Q: What does ωB97X-D3(BJ) give for the gas-phase insertion Pt(MeCp)(CH3)3 + SiF2 → Pt(SiF2CH3)(MeCp)(CH3)2?
A: The length of the first reactant's platinum–carbon bond undergoing reaction is 2.05 Å, the Mayer bond order (MBO) of the reactive Pt–C bond in the first reactant is 0.95 and the atomic charge of Pt in the first reactant from Hirshfeld population analysis is 0.49 e.